crystal & space group & system & functional & remark & E$_{form}$ at the VBM (q = +2) [eV] & E$_{form}$ at the VBM (q = 0) [eV] \\
\hline
GaZnAgS3 & Cm & substitutional samarium impurity at the silver site, in the growth environment that most promotes this defect & r2SCAN with HSE06 band edges & further charges may be stable & 0.47 & 3.58 \\